First-principles data

| Compound | Symmetry | System | Functional | Electron band mass [m0] |
|---|---|---|---|---|
| Si2N2O | Cmc21 | +1% uniaxial strain along [100] | SCAN | 0.45 |
| ZrGeO4 | #11 | - | PBE | 1.26 |
| NaGeNO | Pca21 | +1.5% shear strain between [001] and [010] | PBEsol | 0.33 |
| BaAl2HfO6 | #155 | - | LDA | 0.56 |